DFT results

r2SCAN meta-GGA gives orthorhombic CuMgGeO$_{4}$ in No. 74 a Cu local moment of 0.68 μB.

r²SCAN+U gives cubic BiMn$_{6}$O$_{8}$(PO$_{4}$) in No. 216 a Mn local moment of 3.73 μB.

r²SCAN+U gives orthorhombic NiSbO$_{4}$ in No. 74 a Ni local moment of 1.00 μB.

r2SCAN meta-GGA gives hexagonal MnRhGa in No. 194 a Mn local moment of 3.82 μB, a Rh local moment of 0.15 μB and a Ga local moment of -0.07 μB.